1. HfNbB4 (P6/mmm): DFT-r2SCAN formation energy -0.9 eV/atom
2. Ga2Se2S (Imm2): DFT-HSE06 theoretical least direct gap 2.48 eV
3. cubic spinel zinc thioaluminate: a calculation of effective masses (r2SCAN on HSE06's structure, without spin-orbit coupling) hole mass in the lightest direction 0.75 mₑ, hole mass in the heaviest direction 0.75 mₑ, holes' distance to the next band at their edge 0.39 eV, least vertical distance from the electrons' band to the next, near its edge, in r2SCAN 0.00 eV, holes' least distance to the next band, among the states near their edge 0.00 eV, distance from the electrons' edge to the other spin's 0.00 eV
4. MgPt2Si (P21): DFT-r2SCAN formation energy -0.8 eV/atom
5. Ti2TaC3 (P-3m1): DFT-r2SCAN volume 10 Å³/atom
6. CaIrO3-type Al2O3 (Cmcm): DFT-HSE06 theoretical band gap 6.5 eV; vs experiment: Al2O3 (phase not stated): band gap = 9.0 eV (approximate)
7. fluorite-type mercuric fluoride: PBEsol, on the structure from r2SCAN+D4, of the electrons alone refractive index in PBEsol 1.987, birefringence in PBEsol 0.000
8. ZnGa4As4Te (Imm2): DFT-HSE06 theoretical band gap 1.3 eV
9. Be2In2Te5 (C2): DFT-r2SCAN density 5.37 g/cm³, energy above competing phases 20 meV/atom, cohesive energy 3.08 eV/atom
10. Li3MnBr5 (P1): r2SCAN+U (remark: the magnetic order is undecided) net magnetic moment 0.6 μB/atom
11. CsPbF3 (R3c): r2SCAN+rVV10 (remark: without LO-TO splitting) highest zone-center phonon frequency 417 cm-1
12. CsRb4SbTe (P4/mmm): DFT-HSE06 theoretical least direct gap 1.13 eV
13. Li3MgZn2Sb3 (Imm2): r2SCAN, averaged at 300 K mean hole mass 0.33 mₑ
14. K2YbH2F2 (I4/mmm): r2SCAN+rVV10 theoretical least direct gap 0.57 eV
15. cubic barium cerate: the Bethe-Salpeter equation (on r2SCAN's bands) binding energy of the lowest singlet exciton by the Bethe-Salpeter equation 0.941 eV, height of the lowest singlet exciton above the lowest triplet 253.1 meV
16. Na24BeTe7F12 (P3m1): DFT-r2SCAN shear modulus 22 GPa, Young's modulus 55 GPa
17. PdPt2CdIn2 (Cmmm): r2SCAN+rVV10 spin polarisation of the current, negative for the minority spin 0.0 %, root-mean-square Fermi velocity 8.73 10⁵ m/s, lowest plasma frequency of any direction 3.84 eV, resistivity times mean free path 14.4 10⁻¹⁶ Ω m², resistivity times mean free path, along the best axis 7.6 10⁻¹⁶ Ω m², resistivity times mean free path, along the worst axis 28.5 10⁻¹⁶ Ω m²
18. Ti2TcAl (Fm-3m): DFT-r2SCAN net magnetic moment 0.0 μB/atom
19. HfSnO4 (P21212): DFT-r2SCAN net magnetic moment 0.0 μB/atom
20. Cs2Pb3Te3Cl2 (I4/mmm): DFT-r2SCAN electronic permittivity 11.18
21. NaLaGeSe4 (Ama2): DFT-r2SCAN density 4.83 g/cm³, energy above competing phases -7 meV/atom, cohesive energy 4.03 eV/atom
22. kesterite-type CZTS: DFT-r2SCAN mean mass of the heavier carrier 0.85 mₑ
23. Zn12As2S15 (Cm): r2SCAN+rVV10 theoretical band gap 1.9 eV
24. BaTh(BO3)2 (R-3): DFT-r2SCAN net magnetic moment 0.0 μB/atom